Within transition-state theory on rev-vdW-DF2//r2SCAN+rVV10 (no better than guessing on published processes), the initial uptake of tetrakis(dimethylamido)hafnium after the inhibitor butylamine (100 Pa; a full layer wherever it stays) on clean Ru(0001) surface versus an a-HfO₂ surface with 6.7 OH groups per nm² (10 Pa precursor partial pressure) (remark: this method missed its lab check on sticking probabilities; first steps on ideal surfaces, not a film's selectivity; one patch of a glass that a learned potential made; this approach missed its lab check on selectivity; uptake on Ru(0001) may be too high) is found to have a log10 of the uptake selectivity for Ru(0001) over HfO₂ (ratio of rates) at 150 °C of -13.0.